Computed values

Crystal & Space group & System & Functional & Remark & Result \\
\hline
monoclinic HfO2(-111) hydroxylated to 2.3 bridged and 2.3 terminal OH groups/nm² & - & F atom (bonded to S, and to Hf of the surface) of intact adsorbed SF6, coverage 0.76 per nm² & r²SCAN on r²SCAN+rVV10 geometries & - & Bader atomic charge q(F) in the electronic ground state -0.69 e \\
wurtzite GaN & P63mc & F on N's site next to a vacancy of Ga, charge -1, atom: F with 3 Ga at 2.06 to 2.09 Å, part of the defect & r²SCAN & - & ground-state q_Bader(F) -0.80 e \\
fluorinated α-Al2O3(0001), with 15.3 bridging F per nm² & - & surface F atom (bonded to O of the adsorbate; 1.4 Å above the adsorbate-free surface's top heavy atom) beside reacted atomic O (turned into FO (with F from the slab, on Al)), coverage 0.73 per nm² & r²SCAN on r²SCAN+rVV10 geometries & other products may be lower; less sure, as electrons probably drifted into a level that the hole pulls down & net Bader charge of the core-ionized fluorine atom, core-hole charge included 0.26 e \\
dimerized (100) surface of Si0.5Ge0.5 with (2×1) periodicity and one hydrogen atom adsorbed on each dimer atom & - & F atom (bonded to Si of the surface; one of 2 alike) of reacted F2 (split into 2 × F (on Si)), coverage 0.82 per nm² & r²SCAN on r²SCAN+rVV10 geometries & one random arrangement of the alloy; other products may be lower & Bader atomic charge q(F) in the electronic ground state -0.86 e; net Bader charge of the core-ionized fluorine atom, core-hole charge included -0.05 e; change in adsorbate Bader electron population from the ground state to the core-hole state (overestimates electron transfer) 0.18 \\
bare, unpassivated NiSi(010) (space group No. 62, Pnma setting, b shortest) & - & F atom (bonded to Si of the surface) of reacted CH2F2 (split into CH2F (on Si) and F (on Si)), coverage 0.89 per nm² & r²SCAN on r²SCAN+rVV10 geometries & the thin slab distorts; the surface is metastable, as it has a lower form; other products may be lower & Bader atomic charge q(F) in the electronic ground state -0.87 e; net Bader charge of the core-ionized fluorine atom, core-hole charge included -0.09 e; change in adsorbate Bader electron population from the ground state to the core-hole state (overestimates electron transfer) 0.27 \\
cubic Al & No. 225 & decohesion at a (111) layer of interstitial fluorine atoms, 3.63 F per nm² or 1 per 4 primitive cells of the plane, neutral cell, cut between atomic planes 2.30 Å apart, with F in the crystal before cleaving & r²SCAN & - & Bader charge on F -1.14 e; shortest F-Al interatomic distance 1.963 Å; expansion perpendicular to the sheet 0.31 Å \\
cubic tantalum carbide TaC & No. 225 & F bound to the C vacancy, F next to 6 Ta and 12 C & r²SCAN & - & Bader charge on F -0.92 e; V_Bader(F) 10.0 Å3 \\
an extra F atom in amorphous Ti35Al15N50 & - & in one cell, at the highest saddle of the easiest endless path, with nearby atoms Ti 2.00, Al 2.27, N 2.28 Å away & r²SCAN & a learned potential made the glass & Bader charge on F -0.84 e; approximate partial volume of F 1.5 Å3; change in the cell's magnetic moment on adding F -0.30 μB; maximum host-atom displacement (N atom) 0.80 Å \\
clean RuAl(110) surface & - & F atom (bonded to C; one of 6 alike) of intact adsorbed hexafluorobutadiene, coverage 1.00 per nm² & r²SCAN on r²SCAN+rVV10 geometries & at best metastable, as a reacted form is lower & Bader atomic charge q(F) in the electronic ground state -0.67 e; net Bader charge of the core-ionized fluorine atom, core-hole charge included 0.03 e; change in adsorbate Bader electron population from the ground state to the core-hole state (overestimates electron transfer) 0.64; highest minus lowest initial-state F 1s core-level shift (CLS) among like atoms 0.14 eV \\
hexagonal Ru & No. 194 & interstitial F diffusion, at the highest saddle for diffusion along [001], F next to 3 Ru & r²SCAN & - & Bader charge on F -0.70 e; V_Bader(F) 6.6 Å3 \\
O-terminated TiN(111) (1 ML of O on the sites of the next N layer, with H on one third of the O atoms) & - & F atom (bonded to Mo; F-Mo 1.85 Å; one of 2 alike) of intact adsorbed MoF6, coverage 1.08 per nm² & r²SCAN on r²SCAN+rVV10 geometries & an idealized termination; may be in another magnetic state; a bond of the surface opens & Bader atomic charge q(F) in the electronic ground state -0.58 e; highest minus lowest initial-state F 1s core-level shift (CLS) among like atoms 0.11 eV \\
β-Si3N4(0001) (6.0 NH2/nm², 6.0 NH/nm²) & - & F atom (bonded to Si of the surface; accepting an H bond from N) of reacted XeF2 (split into Xe (with no bond to the surface), F (with no bond to the surface) and F (on Si)), coverage 0.67 per nm² & r²SCAN on r²SCAN+rVV10 geometries & other products may be lower & Bader atomic charge q(F) in the electronic ground state -0.87 e; net Bader charge of the core-ionized fluorine atom, core-hole charge included -0.05 e; change in adsorbate Bader electron population from the ground state to the core-hole state (overestimates electron transfer) 0.17 \\
O-covered Mo(110) (0.50 ML, threefold sites, 2×1) & - & F atom (in F3Si; bonded to Si; one of 3 alike) of reacted SiF4 (split into F3Si (on O) and F (on Mo)), coverage 0.89 per nm² & r²SCAN on r²SCAN+rVV10 geometries & other products may be lower & Bader atomic charge q(F) in the electronic ground state -0.82 e; net Bader charge of the core-ionized fluorine atom, core-hole charge included -0.02 e; change in adsorbate Bader electron population from the ground state to the core-hole state (overestimates electron transfer) 0.25; highest minus lowest initial-state F 1s core-level shift (CLS) among like atoms 0.08 eV \\
an extra F atom in amorphous WSi2 & - & in one cell, at the highest saddle of the easiest endless path, with nearby atoms Si 1.69, Si 2.31, Si 2.60 Å away & r²SCAN & a learned potential made the glass & Bader charge on F -0.94 e; approximate partial volume of F 10.8 Å3; maximum host-atom displacement (Si atom) 1.29 Å \\
amorphous SiO2 with 4.1 OH per nm² & - & F atom (bonded to B; accepting 2 H bonds from O) of intact adsorbed BF3, coverage 0.69 per nm² & r²SCAN on r²SCAN+rVV10 geometries & one small patch, and a learned potential made the glass; the surface is metastable, as it has a lower form; at best metastable, as a reacted form is lower & Bader atomic charge q(F) in the electronic ground state -0.85 e; net Bader charge of the core-ionized fluorine atom, core-hole charge included -0.03 e; change in adsorbate Bader electron population from the ground state to the core-hole state (overestimates electron transfer) 0.11 \\
bare Ir(111) surface & - & F atom (bonded to Ti, and to Ir of the surface; one of 2 alike) of intact adsorbed TiF4, coverage 0.98 per nm² & r²SCAN on r²SCAN+rVV10 geometries & - & Bader atomic charge q(F) in the electronic ground state -0.66 e; net Bader charge of the core-ionized fluorine atom, core-hole charge included -0.03 e; change in adsorbate Bader electron population from the ground state to the core-hole state (overestimates electron transfer) 0.50 \\
clean InP(110) surface & - & F atom (bonded to In of the surface) of reacted XeF2 (split into Xe (with no bond to the surface), F (on P) and F (on In)), coverage 0.68 per nm² & r²SCAN on r²SCAN+rVV10 geometries & other products may be lower & Bader atomic charge q(F) in the electronic ground state -0.75 e; net Bader charge of the core-ionized fluorine atom, core-hole charge included 0.00 e; change in adsorbate Bader electron population from the ground state to the core-hole state (overestimates electron transfer) 0.24 \\
HfZrO4 & Pc & C on O's site next to F on O's site, polar orthorhombic phase, Hf and Zr in alternate (001) planes, charge -1, on the O site with 2 Hf at 2.12 to 2.24 Å and 2 Zr at 2.15 to 2.26 Å and the O site with 2 Zr at 2.03 to 2.16 Å and 1 Hf at 2.13 Å, atom: F with 2 Zr at 2.09 to 2.37 Å, 1 Hf at 2.27 Å, 1 C at 2.59 Å and 3 O at 2.66 to 2.69 Å, part of the defect & r²SCAN & - & ground-state q_Bader(F) -0.81 e \\
TaN(100) (cubic, clean, distorted) & - & F atom (bonded to Mo; 2.1 Å above the adsorbate-free surface's top heavy atom) of intact adsorbed MoF6, coverage 0.65 per nm² & r²SCAN on r²SCAN+rVV10 geometries & the thin slab distorts; the surface is metastable, as it has a lower form; at best metastable, as a reacted form is lower & Bader atomic charge q(F) in the electronic ground state -0.62 e; net Bader charge of the core-ionized fluorine atom, core-hole charge included 0.00 e; change in adsorbate Bader electron population from the ground state to the core-hole state (overestimates electron transfer) 0.65 \\
beta-Ga2O3 & No. 12 & N–F defect pair (N(O)–F(O)), charge 0, on the O site with 3 Ga at 1.84 to 1.94 Å and the O site with 4 Ga at 1.87 to 2.07 Å, atom: F with 3 Ga at 1.88 to 2.25 Å, part of the defect & r²SCAN & - & ground-state q_Bader(F) -0.79 e \\
TiN(001)/HfO2(010)/TiN(001) heterostructure with HfO2 in the monoclinic phase & - & added F atom (bonded to 2 Hf at 2.06 to 2.26 Å and 1 Ti at 2.16 Å; 2.0 Å into the monoclinic HfO2(010) from the electrode's outer plane) at interstitial F (2.0 Å into the monoclinic HfO2(010) from the electrode's outer plane) in a stack & r²SCAN & one small model of the interface; the stack has a lower, rebuilt form; includes a wider rearrangement of the stack; atoms move off their sites & net atomic charge of F from Bader analysis of the ground state -0.81 e; occupancy gain of the atom carrying the core hole (states within about ±1 eV of E_F) 0.00 \\
cubic In2O3 & - & F–C defect pair (F(O)–C(O)), charge +1, atom: F with 4 In at 2.17 to 2.57 Å and 3 O at 2.73 to 2.80 Å, part of the defect & r²SCAN & - & ground-state q_Bader(F) -0.82 e \\
bare Cu(111) & - & F atom (bonded to 3 Cu of the surface; one of 3 alike) of reacted BrF3 (split into Br (on Cu) and 3 × F (on Cu)), coverage 1.14 per nm² & r²SCAN on r²SCAN+rVV10 geometries & other products may be lower & Bader atomic charge q(F) in the electronic ground state -0.70 e; net Bader charge of the core-ionized fluorine atom, core-hole charge included -0.06 e; change in adsorbate Bader electron population from the ground state to the core-hole state (overestimates electron transfer) 0.41; highest minus lowest initial-state F 1s core-level shift (CLS) among like atoms 0.11 eV \\
pristine anatase TiO2(101) & - & F atom (in F5Mo; bonded to Mo, and to Ti of the surface; one of 2 alike) of reacted MoF6 (split into F5Mo (on O and Ti) and F (on Ti)), coverage 0.86 per nm² & r²SCAN on r²SCAN+rVV10 geometries & other products may be lower & Bader atomic charge q(F) in the electronic ground state -0.69 e; net Bader charge of the core-ionized fluorine atom, core-hole charge included 0.00 e; change in adsorbate Bader electron population from the ground state to the core-hole state (overestimates electron transfer) 0.20 \\
bare NiAl(110) & - & F atom (bonded to Si, and to Al of the surface) of intact adsorbed SiMe3F, coverage 1.08 per nm² & r²SCAN on r²SCAN+rVV10 geometries & the hole is probably overscreened in this small cell & net Bader charge of the core-ionized fluorine atom, core-hole charge included -0.16 e; change in adsorbate Bader electron population from the ground state to the core-hole state (overestimates electron transfer) 0.21 \\
Si(100)-2×1 surface saturated with H–Si–Si–OH dimers, all oriented the same way within a row & - & F atom (bonded to Si of the surface; accepting an H bond from O; one of 2 alike) of reacted XeF2 (split into Xe (with no bond to the surface) and 2 × F (on Si)), coverage 0.85 per nm² & r²SCAN on r²SCAN+rVV10 geometries & other products may be lower & Bader atomic charge q(F) in the electronic ground state -0.87 e; net Bader charge of the core-ionized fluorine atom, core-hole charge included -0.07 e; change in adsorbate Bader electron population from the ground state to the core-hole state (overestimates electron transfer) 0.19; highest minus lowest initial-state F 1s core-level shift (CLS) among like atoms 0.14 eV \\
monoclinic ZrO2(-111) hydroxylated to 4.5 bridged OH groups/nm² & - & F atom (bonded to Zr of the surface; accepting an H bond from O) of reacted HF (split into F (on Zr) and H (on O)), coverage 0.75 per nm² & r²SCAN on r²SCAN+rVV10 geometries & other products may be lower & Bader atomic charge q(F) in the electronic ground state -0.77 e; net Bader charge of the core-ionized fluorine atom, core-hole charge included -0.01 e; change in adsorbate Bader electron population from the ground state to the core-hole state (overestimates electron transfer) 0.24 \\
bare amorphous InGaZnO4 & - & F atom (bonded to Ga of the surface; F-surface Ga 1.75 Å) of reacted NF3 (split into NO (with O from the slab, on O), F (on In and Zn) and 2 × F (on Ga)), coverage 0.86 per nm² & r²SCAN on r²SCAN+rVV10 geometries & one small patch, and a learned potential made the glass; other products may be lower & Bader atomic charge q(F) in the electronic ground state -0.73 e; net Bader charge of the core-ionized fluorine atom, core-hole charge included 0.03 e; change in adsorbate Bader electron population from the ground state to the core-hole state (overestimates electron transfer) 0.22 \\
tetragonal TiAl3 intermetallic & No. 139 & interstitial F diffusion, at the highest saddle for diffusion in three dimensions, F next to 1 Al and 2 Ti & r²SCAN & - & Bader charge on F -1.01 e; V_Bader(F) 9.7 Å3 \\
clean AlN(10-10) surface & - & F atom (bonded to W; F-W 1.87 Å) of intact adsorbed WF6, coverage 1.08 per nm² & r²SCAN on r²SCAN+rVV10 geometries & partly dissociated, with a bond stretched by over 18%; at best metastable, as a reacted form is lower & Bader atomic charge q(F) in the electronic ground state -0.57 e \\
clean C54 TiSi2(001) surface & - & F atom (in F3S; bonded to S; F-S 1.59 Å; one of 2 alike) of reacted SF6 (split into F3S (on Si) and 3 × F (on Ti)), coverage 0.64 per nm² & r²SCAN on r²SCAN+rVV10 geometries & the thin slab distorts; the surface is metastable, as it has a lower form; other products may be lower & Bader atomic charge q(F) in the electronic ground state -0.67 e; net Bader charge of the core-ionized fluorine atom, core-hole charge included -0.01 e; change in adsorbate Bader electron population from the ground state to the core-hole state (overestimates electron transfer) 0.74 \\
4H-SiC(0001) surface functionalized with one OH at each top-layer Si site & - & F atom (bonded to B; accepting an H bond from O; one of 2 alike) of intact adsorbed BF3, coverage 1.02 per nm² & r²SCAN on r²SCAN+rVV10 geometries & an idealized termination & Bader atomic charge q(F) in the electronic ground state -0.84 e; net Bader charge of the core-ionized fluorine atom, core-hole charge included -0.02 e; change in adsorbate Bader electron population from the ground state to the core-hole state (overestimates electron transfer) 0.11 \\